{"compound": "SiGe5N8", "space_group": "Pm", "system": "+0.8% (001) biaxial strain", "method": "DFT-PBEsol", "calculated band-gap energy [eV]": 2.28}